Simulation summary

crystal & space group & experiment & theory & remark & heat of formation [eV per atom] \\
\hline
CdPbF6 & R-3 & - & r2SCAN+D3(BJ) & doubtful: it includes the strain energy of another functional's geometry & -2.24 \\
MoAg2Cu & I4/mmm & - & DFT-LDA & - & 0.63 \\
CaZr2SO8 & Cmmm & - & HSE & - & -2.41 \\
AgCuGa2Te2S2 & C2 & - & PET-MAD-S 1.6+D3(BJ) (machine-learned potential) & - & -0.48 \\
ordered WSi0.75Ge1.25 & Imm2 & - & GGA-PBEsol & - & -0.17 \\
Sc2SeO & R-3m & - & SOGGA & - & -2.21 \\
SnMo3Se2Te6 & P3m1 & - & HSE & doubtful: it includes the strain energy of another functional's geometry & -0.26 \\
HgHfI6 & R-3 & - & DFT-LDA & doubtful: it includes the strain energy of another functional's geometry & -0.99 \\
TaTiHf2Nb2Si4 & P2/m & - & r2SCAN+D3(BJ) & - & -0.84 \\
NaLaHfO4 & P4/nmm & - & vdW-DF-cx & doubtful: it includes the strain energy of another functional's geometry & -3.24 \\
Ba6ZrSe2S6 & Fm-3m & - & r²SCAN & - & -2.28 \\
Cd2AuZn3 & R-3m & - & MACE-MPA-0 (machine-learned potential) & - & -0.09 \\
HfMoGaC & P-3m1 & - & GGA-PBEsol & - & -0.51 \\
Fe2Pd3Cu & P4/mmm & - & GGA-PBEsol & - & -0.06 \\
dimolybdenum boride (Mo2B) & P-31m & Mo2B (I4/mcm): formation enthalpy -25.5 kcal/mol (298 K) & GGA-PBEsol & - & -0.14 \\
CsYS2 & R-3m & - & PET-MAD-S 1.6 (machine-learned potential) & - & -2.20 \\
AgAuIn4 & P4/mmm & - & DFT-LDA & doubtful: it includes the strain energy of another functional's geometry & -0.16 \\
Ga3AlNAs3 & Pm & - & SOGGA11 & - & -0.26 \\
Lu6N3S2O & C2/m & - & GGA-PBEsol & - & -2.07 \\
HgInPS & R3m & - & r²SCAN & - & -0.34 \\
Ta2WMo & Fm-3m & - & r²SCAN & - & -0.15 \\
YLu3Zr2P6 & Amm2 & - & PET-OMat-S (machine-learned potential) & - & -1.52 \\
CaScCu2Al2 & P-3m1 & - & DFT-LDA & - & -0.36 \\
KScSe2 & P-3m1 & - & r²SCAN & - & -1.86 \\
V2Ag3Au5 & Amm2 & - & r²SCAN & - & 0.01 \\
LaTi2Zn & P4/mmm & - & MS-PBEl & - & 0.09 \\
SrBi2S4 & R-3m & - & mBEEF & doubtful: it includes the strain energy of another functional's geometry & -0.88 \\
ordered AlAs0.8Sb0.2 & I-4 & - & GGA-PBEsol & - & -0.36 \\
Mg3InSc4Ni2 & Amm2 & - & MACE-MPA-0 (machine-learned potential) & - & -0.30 \\
V3TiC4 & Cmmm & - & rev-vdW-DF2 & - & -0.66 \\
Li2H4O2BrI & Pmm2 & - & r2SCAN+D3(BJ) & - & -1.36 \\
NbMoCuAl3 & R3m & - & GGA-PBEsol & - & -0.32 \\